According to r²SCAN+rVV10, a zero-bias MIM junction of FE HfO$_{2}$(001) (Pca2_1) with V(110) on both sides (single-domain ferroelectric 8 cation planes thick, misfit taken up by straining bcc V, abrupt interfaces, taking P = 0 for cubic fluorite) (remark: not checked against measurements) has a minimum in-plane principal strain applied to the electrode to match the film (positive for tension) of 1.2 % and a highest eigenvalue of the in-plane strain tensor of the electrode matched to the film (tension positive) of 3.0 %.
At the B2GP-PLYP-D3(BJ)//ωB97X-D3(BJ) level, the gas-phase ion-pair formation e⁻ + TiMeCl → TiCl⁺ + CH3⁻ + e⁻ (remark: not checked against measurements) shows a thermodynamic energy threshold E$_{thr}$ at 0 K of 9.71 eV.
According to HSE06 ΔSCF on r²SCAN geometries, a pair made of P substituting for Si and Zr substituting for Si in alpha-quartz SiO$_{2}$ (charge +1, atom: Zr with 4 O at 1.91 to 2.03 Å, part of the defect) (remark: such values missed their lab check, which had only other elements) has a Zr 3d binding energy minus that of zirconium substituting for silicon in charge state 0 of 1.25 eV.
At the LAK + Landauer transport level, Al guest atoms at the symmetric (11$\bar{2}$4)[1$\bar{1}$00] tilt boundary of hcp Ru (substitutional solute on the Ru site, 1.55 atoms nm⁻²) (remark: the same calculation in r2SCAN missed its lab check on pure metals' clean boundaries; may not be converged) shows a ΔRA relative to the clean boundary of 0.064 fΩ m², a resistance–area product (RA) of 0.813 fΩ m², a 1 − T̄ (T̄ = mean electron transmission probability) of 59.0 % and a Landauer–Büttiker conductance per unit area of 0.7254 ×10¹⁵ S/m².
At the r²SCAN + Landauer transport level, O at the Σ75 (3 $\bar{4}$ 0)/(2 $\bar{1}$1 10) 52.2° asymmetric GB in CsCl-type RuAl (lowest-energy solute arrangement identified, 4.5 per nm²) (remark: this method missed its lab check on pure metals' clean boundaries; the solute changed the boundary's structure; a lower structure may exist; without spin, though a magnetic state lies lower) shows a ΔRA relative to the clean boundary of 0.77 fΩ m², a resistance–area product (RA) of 2.11 fΩ m², a ⟨R⟩ for electrons impinging from the (3 $\bar{4}$ 0) grain of 74.1 %, a ⟨R⟩ for electrons impinging from the (2 $\bar{1}$1 10) grain of 74.2 % and a Landauer–Büttiker conductance per unit area of 0.3520 ×10¹⁵ S/m².
According to GGA-PBEsol, rutile TiO$_{2}$ with 2 Ti replaced by Y and 1 oxygen vacancy in a supercell of 8 formula units (lowest-energy ordering sampled, (001) thin film, biaxial misfit strain of +2%, Imm2 structure, undistorted rutile axes labeled so that a ≤ b, clamped single domain at 0 K) (remark: the same calculation in r2SCAN+rVV10 missed its lab check; undoped rutile TiO2 comes out much too soft) has a smallest principal value of the zero-frequency dielectric tensor of 14.1, a median eigenvalue of the static permittivity tensor ε$_{s}$ of 39.8 and a static relative permittivity ε$_{r}$ (maximum principal value) of 63.0.
At the PBEsol on HSE06 geometries level, Ga on Al's site in alpha-Al2O3 (R-3c) (charge +1, spin 1/2, about C1 symmetry, nucleus: Ga with 5 O at 1.83 to 2.04 Å, part of the defect, 2.4 Å from the atom with the most spin) (remark: the isotropic part lacks core polarization) shows a ⁶⁹Ga isotropic hyperfine coupling of -27.7 MHz and an anisotropic part (A∥ − a$_{iso}$)/2 of the ⁶⁹Ga hyperfine interaction of 1.57 MHz.
According to RPBE//rev-vdW-DF2, the Langmuir–Hinshelwood step cyclo[CCHCHCHCH](a) + O(a) → cyclo[CCCHCHCH](a) + OH(a) over Mo(110) has a barrier height from the separately adsorbed reactants of 1.22 eV.
According to r²SCAN with half a core hole, an O atom (neighbours Ga at 1.86 Å (which has 4 O), Ga at 1.92 Å (5 O), In at 2.14 Å (6 O)) in amorphous In-Ga oxide (In:Ga = 3:1) (defect-free, quenched sample 2, 1 eV broadening, energy scale calibrated to ZnO's measured peak) (remark: such values missed their lab check; a learned potential made the glass) has an O K-edge XANES peak energy (peak 5 of 5) of 547.2 eV.
According to HSE, Ge substituting for C in 4H-SiC (2b site, CN = 4 (Si), d$_{avg}$ = 1.88 Å) (remark: a charge may not be stable; the host's gap may be too narrow) has a double donor level (2+/+) above E$_{v}$ of 0.02 eV and a double donor level (2+/+) below E$_{c}$ of 3.12 eV.
At the r²SCAN+rVV10 level, wurtzite AlN alloyed with In at 8.33% of the cation sites ((0001) film, biaxial strain ε = -1%, one quasi-random cation arrangement in an Al$_{44}$In$_{4}$N$_{48}$ cell) (remark: not checked against measurements) shows an open-circuit longitudinal sound velocity along the c axis of 10.52 km/s.
At the r²SCAN + T-matrix and Boltzmann transport level, P substituting for N in AlN (neutral defects, 1 × 10²⁰ cm⁻³, directionally averaged) (remark: this method missed its lab check) shows a drop in κ$_{lat}$ at T = 300 K of 45 % and an added lattice thermal resistivity Δ(1/κ$_{L}$) at 300 K of 2.4 m K/kW.
At the r²SCAN+rVV10 level, Ge-substituted rutile TiO$_{2}$ (1 Ge_Ti per 8-f.u. cell) ((101) film coherently strained to RuO$_{2}$, space group P$\bar{1}$) (remark: not checked against measurements) shows a ΔE$_{strain}$ relative to the unstrained structure of 8.1 meV per formula unit, an average in-plane stress (tensile positive) of -3.4 GPa, a basal-parameter misfit strain imposed on the film plane (+ tensile, − compressive) of -2.15 % and an in-plane misfit strain from the c lattice constant (tensile positive) of 5.48 %.
At the r²SCAN+rVV10 level, the reaction Sn (adatom) + Ge (top layer) → Sn (top layer) + Ge (adatom) (an adatom's exchange into the top layer) on clean Si(001)-2×1, with its top layer of Ge (2.36 nm² cell) shows a change in zero-point energy on reaction of 0.00 eV.
According to PBEsol on HSE06 geometries, N in an interstitial position in ZnO (net charge +1, S = 1 spin state, roughly Cs-symmetric) (remark: such values missed their lab check; not corrected for spin contamination) has a spin-spin contribution to the zero-field splitting D of 26571 MHz and a magnitude of the zero-field splitting parameter E (spin-spin contribution only) of 188 MHz.
According to HSE06 (partly with r²SCAN force constants) + T-matrix and Boltzmann transport, Pd substituting for Ga in GaAs (q = -1, without phonon-carrier scattering) (remark: the same calculation in r2SCAN missed its lab check on dopants that give free carriers; the defect's scattering is probably a little low; rough, as its electronic state depends on the k-points; rough, as an atom is too loosely held to be harmonic; the force constants are rough) has a defect density required to reduce the lattice thermal conductivity by 10% at 300 K of 4.9e+18 cm⁻³ and a defect density required to reduce the lattice thermal conductivity by 50% at 300 K of 7.2e+19 cm⁻³.
At the scalar-relativistic PBE0 level, a single gas-phase pair of neutral Ni and Os atoms (lowest electronic state found, relative to the separated-atom limit) (remark: not checked against measurements; lacks spin-orbit coupling, which matters here) shows an interaction energy at a separation of 1 Å of 140.7 eV, an interaction energy at a separation of 1.1 Å of 83.89 eV, an interaction energy at a separation of 1.2 Å of 50.03 eV, an interaction energy at a separation of 1.3 Å of 29.67 eV, an interaction energy at a separation of 1.4 Å of 17.34 eV and an interaction energy at a separation of 1.5 Å of 9.858 eV.
According to r²SCAN, a Zn atom (with a share of the trapped electrons; neighbours O at 1.97, 2.02 and 2.19 Å; nearest metal Ga at 2.55 Å; 1.58 Å from the defect) at an O vacancy (charge 0; the missing O was bonded to 1 In, 1 Ga and 1 Zn; nearest metals Ga at 1.5 Å, Zn at 1.6 Å, In at 2.2 Å, Zn at 3.3 Å and Zn at 3.4 Å) in amorphous indium gallium zinc oxide with an atomic ratio of In:Ga:Zn = 2:1:2 (remark: a learned potential made the glass) has an increase in s-electron count within the atomic sphere relative to the same atom without the defect of 0.06.
According to rev-vdW-DF2//r²SCAN+rVV10, the ligand transfer O* + SO2Cl2 → O-SO2Cl* + Cl*, which hands Cl to a top Hf atom (originally bonded to 5 O) on bare a-HfO$_{2}$ slab (A = 1.19 nm² per surface cell) (remark: not checked against measurements; one patch of a glass that a learned potential made) has an adsorption energy of the unreacted molecule (negative = exothermic) of -0.79 eV, an E(product) − E(separated reactants) of -2.58 eV and a reaction energy from the separated reactants to the product, at the best site found of -3.38 eV.
At the r²SCAN+rVV10 level, a neutral Al atom on Ga's site in clean GaN(10-10), strained by +3.0% in its plane (1.40 nm² cell) (remark: this method missed its lab check) shows a segregation energy, 6th atomic layer → first (top) atomic layer (negative = favourable) of 0.33 eV, an E(layer 2) − E(layer 6) of -0.11 eV, an E(layer 3) − E(layer 6) of 0.07 eV and a segregation energy from layer 6 to layer 4, negative if favorable of 0.00 eV.
At the HSE06 on r²SCAN geometries level, an O atom (bonded to 1 In and 2 Ga; 2.99 Å from the defect) at an O vacancy (charge +2; the missing O was bonded to 1 Ga and 3 Zn; nearest metals Zn at 2.1 Å, Zn at 2.6 Å, Zn at 2.7 Å, Ga at 2.9 Å and In at 3.5 Å) in amorphous InGaZnO4 (remark: such values missed their lab check; a learned potential made the glass) shows a ¹⁷O quadrupole coupling C_Q (eQV_zz/h) of 5.98 MHz.
According to a collision-limit estimate on CCSD(T)//PBE0-D3(BJ) with Lindemann falloff, the gas-phase reaction AlH2(MeCp) → AlH2 + MeCp (remark: not checked against measurements) has a common logarithm of an upper bound to k in s⁻¹ at 300 °C, N$_{2}$ bath gas at 100 Pa of -11.1.
At the binary-encounter-Bethe (BEB) theory on Hartree-Fock orbitals with an ωB97M-V threshold level, gaseous TiFCl2 (name: dichlorofluorotitanium) (remark: not checked against measurements; Hartree-Fock's electronic state may differ from DFT's) shows a Maxwellian EII rate coefficient at kT_e = 2 eV of 2.4e-16 m³/s, a Maxwellian EII rate coefficient at kT_e = 3 eV of 2e-15 m³/s, a Maxwellian EII rate coefficient at kT_e = 5 eV of 1.3e-14 m³/s and a Maxwellian EII rate coefficient at kT_e = 10 eV of 7e-14 m³/s.
At the r²SCAN-D4//ωB97X-D3(BJ) level, gaseous V(SH) (name: (sulfanyl)vanadium) (remark: not checked against measurements) shows a vertical ionisation energy (VIE) of 7.15 eV, an AIE of 7.12 eV and an EA_adiab of 0.70 eV.
According to ωB97M-V without VV10//ωB97X-D3(BJ), gaseous ZnF2 (name: zinc difluoride) (remark: not checked against measurements) has a mean static electronic polarisability of 3.11 Å3.
According to HSE06 on r²SCAN+rVV10 geometries, a 3 ML film of WS$_{2}$ with layer sequence (AbA)(BcB)(CaC) (site order: bottom to top, uppercase = anion) (remark: not checked against measurements) has a calculated band gap of 1.75 eV.
At the r²SCAN level, an O atom (bonded to 1 In and 2 Ga; 3.94 Å from the defect) at an O vacancy holding one H (charge +1; as H on metal; the missing O was bonded to 2 In and 2 Ga; nearest metals Ga at 2.1 Å, In at 2.2 Å, In at 2.2 Å, Ga at 2.4 Å and In at 3.5 Å) in amorphous In-Ga-Zn oxide (In:Ga:Zn = 3:2:1) (remark: not checked against measurements; a learned potential made the glass; without the cell's charged background, about 0.2 eV higher per unit of positive charge; with the core hole its sign may differ) shows an initial-state O 1s binding energy relative to the average for oxygen in the defect-free film of 0.05 eV and an initial-state O 1s core-level binding energy shift relative to the same atom in the defect-free structure of 0.20 eV.
At the r²SCAN + T-matrix and Boltzmann transport level, a Ru substitutional in Ge (neutral charge state, defect density 1×10²⁰ cm⁻³) (remark: this method missed its lab check) shows a mean phonon-defect scattering rate τ⁻¹ at a frequency of 0.5 THz of 0.0086 ns⁻¹, a mean phonon-defect scattering rate τ⁻¹ at a frequency of 1 THz of 0.16 ns⁻¹, a mean phonon-defect scattering rate τ⁻¹ at a frequency of 1.5 THz of 1.2 ns⁻¹, a mean phonon-defect scattering rate τ⁻¹ at a frequency of 2 THz of 18 ns⁻¹, a mean phonon-defect scattering rate τ⁻¹ at a frequency of 3 THz of 41 ns⁻¹ and a mean phonon-defect scattering rate τ⁻¹ at a frequency of 4 THz of 9.0 ns⁻¹.
According to HSE, B2 ScZn (r2SCAN-relaxed structure) has a ballistic-limit conductance per cross-sectional area, current crossing the (001) plane of 0.620 ×10¹⁵ S/m², a ballistic-limit conductance per cross-sectional area, current crossing the (110) plane of 0.708 ×10¹⁵ S/m² and a ballistic-limit conductance per cross-sectional area, current crossing the (111) plane of 0.731 ×10¹⁵ S/m².
According to transition-state theory on r²SCAN+rVV10, the reaction Ru(EtCp)(dmpd) → Ru(EtCp)* + dmpd* (Ru(EtCp)(dmpd) = (2,4-dimethylpentadienyl)(ethylcyclopentadienyl)ruthenium) at a full inhibitor layer of aniline (bound by aniline → C6H6N* + ½ H2; 4.5 per nm²) on clean TiN(100) (1.78 nm² slab cell, gas phase at 10 Pa) (remark: not checked against measurements; a surface atom is drawn up, over an unknown barrier; from a constrained structure, not a true saddle; its electronic state is in doubt; the final products' energy is unknown; with estimated vibrations) has a log10 of the net rate per site in s⁻¹ at 150 °C, ignoring competing reactions of -71.4, a log10 of the net rate per site in s⁻¹ at 250 °C, ignoring competing reactions of -58.1 and a log10 of the net rate per site in s⁻¹ at 350 °C, ignoring competing reactions of -49.0.
According to r²SCAN, an O atom (bonded to 3 In and 1 Ga; to 2 In and 1 Ga without the defect; 3.18 Å from the defect) at an O vacancy holding one H (charge +1; as H on metal; the missing O was bonded to 3 In; nearest metals In at 2.1 Å, In at 2.3 Å, In at 2.4 Å, In at 2.9 Å and Zn at 3.2 Å) in amorphous indium gallium zinc oxide with an atomic ratio of In:Ga:Zn = 10:1:1 (remark: not checked against measurements; a learned potential made the glass; without the cell's charged background, about 0.2 eV higher per unit of positive charge; with the core hole its sign may differ) has an initial-state O 1s binding energy relative to the average for oxygen in the defect-free film of 0.48 eV and an initial-state O 1s core-level binding energy shift relative to the same atom in the defect-free structure of 0.24 eV.
At the ωB97M-V//ωB97X-D3(BJ) level, the gas-phase reaction MoCl5 + Si(OH)(OSiH3)3 → Mo(OSi(OSiH3)3)Cl4 + HCl (second reactant: a molecular model of a lone silanol; surface modeled: silica) shows an Eckart transmission coefficient for the highest-energy transition state at 100 °C of 1, an Eckart transmission coefficient for the highest-energy transition state at 200 °C of 1, an Eckart transmission coefficient for the highest-energy transition state at 300 °C of 1 and an Eckart transmission coefficient for the highest-energy transition state at 400 °C of 1.